First-principles data

When the (010) surface of SrCa3O4 (C2/m) (5.2 Å film) is calculated with PBE+D3, the E_vac − E_VBM is 3.1 eV.
We ran PBEsol+D3(BJ) on a neutral germanium-site vacancy in GeSiN2O (Cm, No. 8) (35-atom supercell, -1.5% in-plane biaxial strain, (001)-oriented in the ordered crystal's frame, pure-element reservoirs) (remark: doubtful: it includes the strain energy of another functional's geometry) and found that its formation energy E_f is 9.6 eV.